Simulation summary

## an isolated pair of neutral F and Ne atoms, lowest electronic state found, relative to the separate atoms
scalar-relativistic ωB97M-V results
remark: not checked against measurements
interatomic potential at 0.3 Å: 961.3 eV
interatomic potential at 0.35 Å: 664.4 eV
interatomic potential at 0.4 Å: 467.7 eV
interatomic potential at 0.45 Å: 333.0 eV
interatomic potential at 0.5 Å: 240.0 eV
interatomic potential at 0.6 Å: 129.7 eV

## Co(CO)2(NO) adsorbed on Si-terminated CoSi2(111) precovered with 16.1 Si per nm², 1.12 nm² cell
rev-vdW-DF2 results
q$_{ads}$ (Bader): -0.79 e
change in work function due to adsorption: 0.00 eV
highest adsorbate normal-mode frequency (harmonic approximation): 2025 1/cm

## a-SiO$_2$ slab with 4.1 surface OH per nm², tricarbonyl(trimethylenemethane)ruthenium adsorbed on a full inhibitor layer of butylphosphonic acid (bound by BuPO3H2 + OH* → PC4H10O3* + H2O; 3.4 per nm²), in-plane cell area 1.45 nm²
transition-state theory on ωB97M-V//r²SCAN+rVV10 results
remark: not checked against measurements; one patch of a glass that a learned potential made; the slab has a lower form; with estimated vibrations
Arrhenius activation energy E$_a$,des for desorption of the intact molecule, T = 250 °C: 0.61 eV
log10(k$_{des}$/s⁻¹) for molecular desorption at 150 °C: 10.3
log10(k$_{des}$/s⁻¹) for molecular desorption at 250 °C: 11.7
log10(k$_{des}$/s⁻¹) for molecular desorption at 350 °C: 12.6

## amorphous InGaZnO4, O atom (bonded to 2 In and 1 Ga; 3.76 Å from the defect) at interstitial H (charge -1; as a hydroxyl; nearest metals In at 2.6 Å, Zn at 2.6 Å, Ga at 2.7 Å, Ga at 2.8 Å and In at 3.0 Å)
r²SCAN results
remark: such values missed their lab check; a learned potential made the glass; metals trap two of the electrons, and in HSE06 such forms are almost never as stable as charge +1; includes a lasting rearrangement of the glass
¹⁷O quadrupole coupling C_Q (eQV_zz/h): -4.97 MHz
quadrupole asymmetry parameter η: 0.68

## an isolated pair of neutral Ru and Ir atoms, lowest electronic state found, relative to the separate atoms
scalar-relativistic ωB97M-V results
remark: not checked against measurements
interatomic potential at 0.4 Å: 7673.7 eV
interatomic potential at 0.45 Å: 5322.4 eV
interatomic potential at 0.5 Å: 3770.5 eV
interatomic potential at 0.6 Å: 2041.6 eV
interatomic potential at 0.7 Å: 1172.6 eV
interatomic potential at 0.8 Å: 682.8 eV

## sphalerite-structure GaN substituted with oxygen on 6.25% of the anion sites and compensating metal vacancies on 2.08% of the cation sites, no applied stress or strain, modeled with a Ga$_{47}$N$_{45}$O$_3$ cell
HSE06 on r²SCAN+rVV10 geometries results
remark: not checked against measurements
energy above the wurtzite phase: 21.4 meV per formula unit

## Si(100)-(2×1), with one H on each dimer atom, RuO4 adsorbed, 1.18 nm² cell, gas at 10 Pa
transition-state theory on HSE06-D3(BJ)//r²SCAN+rVV10 results
remark: not checked against measurements; a lower, reacted state exists; an electron probably moves on adsorption
log10(equilibrium coverage) of the molecularly adsorbed species at 250 °C, as a fraction of sites and with reactions neglected: -8.6

## SiHF3 adsorbed on Mo(110)
detailed balance with unit sticking on r²SCAN+rVV10//rev-vdW-DF2 results
remark: the same calculation in rev-vdW-DF2 missed its lab check on binding energies; some starts fell apart, so it may be short-lived
log10 of the thermal desorption rate constant k$_{des}$ in s⁻¹ at 200 °C: 12.0
log10 of the thermal desorption rate constant k$_{des}$ in s⁻¹ at 300 °C: 12.5
log10 of the thermal desorption rate constant k$_{des}$ in s⁻¹ at 400 °C: 12.7

## Al(CH$_3$)F$_2$(a) → AlF$_2$(a) + CH$_3$(a), CoAl(110), Al/Co termination
r²SCAN+rVV10//rev-vdW-DF2 results
remark: this method puts whole depositions too far uphill; the slab's lower magnetic state isn't used
reaction energy for separately adsorbed reactants and products: -0.44 eV

## β-Si$_3$N$_4$(0001), surface coverage 6.0 NH$_2$ nm⁻² and 6.0 NH nm⁻², reaction N-SiH3* + NH3 + NH3 → N-SiH2(NH2)* + H2 + NH3 (co-reactant's ligand exchange; following N-H* + SiH3(NiPr2) → N-SiH3* + HNiPr2; the grafted Si is bonded to one NH of the surface), in-plane supercell area 1.50 nm²
r²SCAN+rVV10 results
new Si-N bond length in the product: 1.73 angstrom

## a 4-atom Ag cluster on monolayer MoS2, lowest form found, unreacted with the surface
GGA-PBEsol results
remark: the same calculation in r2SCAN+rVV10 missed its lab check
E$_b$/n relative to isolated adatoms (positive = attractive): 0.88 eV
energy to remove one atom from the cluster as an isolated adatom: 1.29 eV
per-atom energy with the bulk metal as zero: 1.39 eV
mean adsorption energy per atom relative to free atoms (positive = exothermic): 1.70 eV
energy cost of dividing into two surface-bound clusters with 2 and 2 atoms: 1.37 eV

## the reaction Ru(C2H5)(CO)* → Ru(CO)* + C2H5* on Ru(10-15)
optB88-vdW//rev-vdW-DF2 results
remark: the same calculation in rev-vdW-DF2 missed its lab check
forward activation barrier from the adsorbed reactant: 0.25 eV

## gas-phase reaction Sn(NiPr2)4 → SnH(NiPr2)3 + iPrN=CMe2
ωB97M(2)//PBE0-D3(BJ) results
remark: not checked against measurements
single-step barrier height in enthalpy at 298 K: 244.8 kJ/mol

## Al(CH$_3$)Cl* → Al(CH$_3$)* + Cl* on Al/Sc-terminated Al$_3$Sc(111)
rev-vdW-DF2 results
remark: this method missed its lab check
forward activation barrier from the adsorbed reactant: 0.20 eV

## Al$_{0.67}$Sc$_{0.33}$N (wurtzite), La content 16.7% of cation sites, unstressed single-domain crystal, disorder represented by a single Al$_{24}$Sc$_{16}$La$_8$N$_{48}$ quasirandom cell
r²SCAN+rVV10 results
clamped-ion piezoelectric coefficient e33: -0.60 C/m2
internal-strain contribution to the piezoelectric constant e33: 2.70 C/m2
C33 (clamped-ion): 325 GPa

## InAs (F-43m) with Mg replacing 3.7% of the In atoms (6.6×10²⁰ cm⁻³), ordered neutral dopants, r2SCAN+rVV10 lattice parameters of the pristine host, spin-orbit coupling neglected
r²SCAN results
remark: not checked against measurements
VBM position above E$_F$ in the charged, jellium-compensated undoped cell with the same hole count: 0.203 eV

## a-WO$_3$ surface (4.1 OH nm⁻²) representing the native oxide of tungsten, dimethylbis(methylcyclopentadienyl)hafnium adsorbed, surface cell area 1.46 nm², p = 10 Pa
transition-state theory on optB88-vdW//r²SCAN+rVV10 results
remark: not checked against measurements; one patch of a glass that a learned potential made
log10(equilibrium coverage) of the molecularly adsorbed species at 250 °C, as a fraction of sites and with reactions neglected: -3.4

## a-InGaZnO (In:Ga:Zn = 3:1:1), O atom (neighbours Zn at 2.18 Å (which has 5 O), In at 2.18 Å (5 O), In at 2.19 Å (6 O), In at 2.41 Å (5 O); 3.36 Å from the defect) at an O vacancy holding one H (charge -1; as H on metal; the missing O was bonded to 3 In and 1 Ga; nearest metals Ga at 1.4 Å, In at 2.0 Å, In at 2.5 Å, In at 3.6 Å and Ga at 3.9 Å)
r²SCAN ΔSCF results
remark: not checked against measurements; a learned potential made the glass; metals trap two of the electrons, and in HSE06 such forms are almost never as stable as charge +1; without the cell's charged background, about 0.2 eV higher per unit of positive charge
oxygen 1s core-level binding energy minus its mean value in the film without defects: -0.34 eV

## W_3 on clean AlN(10$\bar{1}$0), adsorbed without reacting with the surface
rev-vdW-DF2 results
remark: the same calculation in r2SCAN+rVV10 missed its lab check
energy of the heaped or upright form less the flat-lying form: 1.15 eV

## gaseous RhH2F, name: fluorodihydridorhodium
ωB97M-V without VV10//ωB97X-D3(BJ) results
remark: not checked against measurements; a species has a lower, rearranged form
average static electronic dipole polarizability: 5.26 Å3

## Ab Bc-stacked BN bilayer at 0° twist, compressed along the stacking direction at 1 GPa, stacking written bottom first, anions in caps
r²SCAN+rVV10 results
remark: not checked against measurements
d$_{int}$ (distance between the layers' facing atomic planes): 3.209 angstrom
potential step ΔV (upper minus lower vacuum): 142.0 mV
interlayer C-mode frequency (rigid-layer approximation): 41.0 1/cm
layer-breathing mode (LBM) frequency for rigid layers: 102.2 1/cm
change in average atomic-site electrostatic potential from the bottom layer to the top layer: 138.6 mV
net number of electrons transferred per unit area from the lower layer to the upper layer: -3.81 ×10¹² cm⁻²

## a-InGaZnO (In:Ga:Zn = 1:3:2), In atom (neighbours O at 2.06, 2.09, 2.16, 2.22 and 2.28 Å; nearest metal Zn at 3.01 Å; 4.7 Å from the defect) at an O vacancy (charge +1; the missing O was bonded to 2 Ga and 1 Zn; nearest metals Ga at 1.9 Å, Zn at 2.0 Å, Ga at 2.2 Å, Ga at 3.7 Å and Zn at 3.9 Å)
r²SCAN results
remark: not checked against measurements; a learned potential made the glass; this method's Ga and In couplings were 30 to 70% too small in two measured radicals; the isotropic part lacks core polarization; this form is never the stable one in HSE06
isotropic hyperfine constant A$_{iso}$ of ¹¹⁵In: 37.4 MHz
weakest principal hyperfine coupling to the indium-115 nucleus: 35.2 MHz
second-strongest principal hyperfine coupling to the indium-115 nucleus: 35.7 MHz
largest-magnitude principal value of the ¹¹⁵In hyperfine tensor: 41.2 MHz

## hydroxylated α-Al2O3(0001), with 15.3 bridging OH per nm², reaction O-H* + Hf(NEt2)4 → O-Hf(NEt2)3* + HNEt2 (first ligand exchange), 1.37 nm² cell
r²SCAN+rVV10 results
remark: not checked against measurements; other bonds change too
reaction energy from separated reactants to separated products: -1.58 eV

## Al$_2$Ti (space group Cmmm, orthorhombic), missing Ti atom, a < b setting
PBEsol + transition-state theory with r²SCAN vibrations results
remark: the same calculation in r2SCAN missed its lab check on diffusion in compounds
log10 D$_d$ ∥ b (defect diffusivity in cm²/s, T = 300 °C): -21.5